DFT results

At the PBEsol level, LaPtGe (P63/mmc) shows a D(E) averaged from about 0.2 eV below to about 0.2 eV above EF of 0.962 states/eV per atom. According to LDA, AsFO (P2₁/c) has a calculated band gap of 3.68 eV. At the r2SCAN+rVV10 level, ordered MoTe₁.₇₅Se₀.₂₅ (Cm) ((100) in-plane biaxial strain of -3.6%) shows a cell volume per atom of 23.9 Å³/atom. According to LDA, AuSb (P21/m) (remark: doubtful: it includes the strain energy of another functional's geometry) has a formation energy of 0.04 eV atom⁻¹. At the PET-OMat-S (machine-learned potential) level, Mo₅NbTaTi (I4mm) (remark: without LO-TO splitting) shows a maximum zone-center phonon frequency (no LO-TO splitting) of 269 cm⁻¹. According to BEEF-vdW, C₄MoSi₃ (Amm2) (at 6 GPa) has a D(E) averaged from about 0.2 eV below to about 0.2 eV above EF of 0.293 states/eV per atom. At the PET-OMat-S (machine-learned potential) level, PSb (C2/m) (at 1 GPa) shows a cell volume per atom of 27.1 Å³/atom. At the HSE06 level, NiO₄V (Imma) ((001) in-plane biaxial strain of +1.2%) shows a calculated band gap of 1.54 eV. According to TASK, Ga₃N₈Y₅ (C222) has an energy at which optical absorption first reaches 10 per micrometre of 3.104 eV, an optical reflectivity at a wavelength of 589 nm of 23.31 %, a refractive index at a wavelength of 589 nm of 2.867, an absorption index k at 589 nm of 0.018, a refractive index at a wavelength of 193 nm of 2.449 and an absorption index k at 193 nm of 1.248. According to MACE-MPA-0 (machine-learned potential), SiTaTi (P4/nmm) (remark: without LO-TO splitting) has a maximum zone-center phonon frequency (no LO-TO splitting) of 352 cm⁻¹. At the PBEsol level, Pb2NbIrO6 (Fm-3m) shows a mass density of 10.42 g/cm³, a mean nearest-neighbor separation of 2.150 angstrom, an a-axis length of 7.975 angstrom and a Pb-site bond length averaged over the 12 nearest neighbours of 2.820 angstrom. According to PBEsol, Ba₂CuS₆U (Fm3̄m) has a formation energy of -1.38 eV atom⁻¹. At the RPA@r2SCAN level, SnWS2Se2 (P-3m1) (remark: doubtful: it includes the strain energy of another functional's geometry) shows a formation energy of -0.42 eV atom⁻¹. At the HSE06@PBE level, AsS₃Tl₃ (R3m) ((0001) in-plane biaxial strain of -1.6%) shows a calculated band gap of 1.26 eV. At the r2SCAN level, BiF₆Tl (Fm3̄m) shows a calculated band gap of 2.47 eV. At the HSE06@PBE level, anatase-type O₂Sn (I4₁/amd) shows a calculated band gap of 3.25 eV. As measured, O2Sn (P42/mnm) has a band gap of 3.5 eV (approximate).